Simulation summary

Task: estimate the TPSS result for Mg6MnAs2 [P-62m] (-0.75% [0001] uniaxial strain).
Answer: density of states N(E) averaged over approximately EF ± 0.2 eV 0.545 states/eV per atom, degree of spin polarisation around EF -57.65 % and largest on-site spin moment 3.571 Bohr magnetons

Task: estimate the hybrid DFT (HSE06) result for Ba2Na3Se2Te2 [I4/mmm].
Answer: density of states N(E) averaged over approximately EF ± 0.2 eV 0.396 states/eV per atom

Task: estimate the TM result for Ti6CuP2 [P-62m].
Answer: density of states N(E) averaged over approximately EF ± 0.2 eV 0.796 states/eV per atom

Task: estimate the WC result for IrPt2PdSi4 [Pm] (+2% biaxial strain in the (010) plane, other dimensions held).
Answer: density of states N(E) averaged over approximately EF ± 0.2 eV 0.246 states/eV per atom

Task: estimate the DFT (r2SCAN) result for Hf5Ru [P4/mmm] (on the lattice of Nb5Ru).
Answer: density of states N(E) averaged over approximately EF ± 0.2 eV 1.174 states/eV per atom

Q: What does TPSS give for SrFe2ZrO6 [P4/mmm]?
A: The density of states N(E) averaged over approximately EF ± 0.2 eV is 0.531 states/eV per atom, the degree of spin polarisation around EF is -68.03 % and the largest on-site spin moment is 1.125 Bohr magnetons.

Task: estimate the DFT (r2SCAN) result for NbSnPtTe6 [R3].
Answer: density of states N(E) averaged over approximately EF ± 0.2 eV 0.438 states/eV per atom

Q: What does DFT (r2SCAN) give for KLaAs [Imm2] (at 2 GPa)?
A: The density of states N(E) averaged over approximately EF ± 0.2 eV is 0.488 states/eV per atom.

Q: What does hybrid DFT (HSE06) give for MnAl6Si2 [P-62m]?
A: The density of states N(E) averaged over approximately EF ± 0.2 eV is 0.226 states/eV per atom, the polycrystalline shear modulus in the Voigt-Reuss-Hill approximation is 64.51 GPa, the isotropic Young's modulus in the Voigt–Reuss–Hill (VRH) scheme is 161.2 GPa, the second-order elastic constant C11 is 208.5 GPa, the second-order elastic constant C12 is 68.66 GPa and the second-order elastic constant C13 is 71.84 GPa.

Q: What does DFT (r2SCAN) give for RuFe3Al4 [P4/mmm] (remark: doubtful: it relaxed to a cell whose proportions differ from the given one's by over 8%)?
A: The density of states N(E) averaged over approximately EF ± 0.2 eV is 0.621 states/eV per atom, the degree of spin polarisation around EF is -59.18 % and the largest on-site spin moment is 2.173 Bohr magnetons.

Q: What does SOGGA11 give for Hf3Ta2Co2 [C2/m] (at 8 GPa)?
A: The density of states N(E) averaged over approximately EF ± 0.2 eV is 0.768 states/eV per atom.

Q: What does optB88-vdW give for SnZrMoSe6 [P3m1]?
A: The density of states N(E) averaged over approximately EF ± 0.2 eV is 0.284 states/eV per atom.

Q: What does MS-PBEl give for Cu2GeSTe2 [Imm2] (+2.25% shear strain between [100] and [010])?
A: The density of states N(E) averaged over approximately EF ± 0.2 eV is 0.255 states/eV per atom.

Q: What does DFT (PBEsol) give for Zr4WC4 [I4/m]?
A: The density of states N(E) averaged over approximately EF ± 0.2 eV is 0.404 states/eV per atom, the polycrystalline shear modulus in the Voigt-Reuss-Hill approximation is 147.2 GPa, the isotropic Young's modulus in the Voigt–Reuss–Hill (VRH) scheme is 360.5 GPa, the second-order elastic constant C11 is 460.7 GPa, the second-order elastic constant C12 is 109.1 GPa and the second-order elastic constant C13 is 97.97 GPa.

Q: What does hybrid DFT (HSE06) give for Cu5Zn4In [P4/mmm] (+1.6% uniaxial strain along [110])?
A: The density of states N(E) averaged over approximately EF ± 0.2 eV is 0.198 states/eV per atom and the tension-positive uniaxial stress is 1.737 GPa.

Q: What does DFT (r2SCAN) give for ZnY2Pd3 [P4/mmm] (constrained to the MgY2Pd3 lattice) (remark: doubtful: the k-mesh, or the interpolation on it, may be too coarse)?
A: The density of states N(E) averaged over approximately EF ± 0.2 eV is 0.508 states/eV per atom.

Task: estimate the DFT (r2SCAN) result for Ba2TiMoO6 [Fm-3m].
Answer: density of states N(E) averaged over approximately EF ± 0.2 eV 0.350 states/eV per atom, polycrystalline shear modulus in the Voigt-Reuss-Hill approximation 107.9 GPa, isotropic Young's modulus in the Voigt–Reuss–Hill (VRH) scheme 270.9 GPa, second-order elastic constant C11 325.1 GPa, second-order elastic constant C12 114.1 GPa and second-order elastic constant C44 109.6 GPa

Task: estimate the mBEEF result for Mg4Ce2PtCu [Amm2] ([100], [010] shear strain component = +2.25%).
Answer: density of states N(E) averaged over approximately EF ± 0.2 eV 0.746 states/eV per atom, degree of spin polarisation around EF 36.84 % and largest on-site spin moment 1.039 Bohr magnetons

Q: What does SG4 give for TaWIrNi5 [Amm2]?
A: The density of states N(E) averaged over approximately EF ± 0.2 eV is 0.691 states/eV per atom.

Task: estimate the hybrid DFT (HSE06) result for ZrTiV3Fe [R3m].
Answer: density of states N(E) averaged over approximately EF ± 0.2 eV 0.612 states/eV per atom

Q: What does hybrid DFT (HSE06) give for LiTiPb2O6 [I4/m]?
A: The density of states N(E) averaged over approximately EF ± 0.2 eV is 0.232 states/eV per atom.

Task: estimate the HSE06+D3(BJ) result for WTiMoS6 [P3m1].
Answer: density of states N(E) averaged over approximately EF ± 0.2 eV 0.111 states/eV per atom

Task: estimate the DFT (PBEsol) result for V2CoNiSi2 [P-4m2] (ε_biax = +0.5% in the (001) plane).
Answer: density of states N(E) averaged over approximately EF ± 0.2 eV 1.080 states/eV per atom, largest on-site spin moment 0.166 Bohr magnetons, E_strained − E_unstrained 0.632 meV atom⁻¹ and mean in-plane stress σ∥ (positive = tensile) 1.620 GPa

Q: What does LAK give for La4PTe2S [P2/m]?
A: The density of states N(E) averaged over approximately EF ± 0.2 eV is 0.421 states/eV per atom.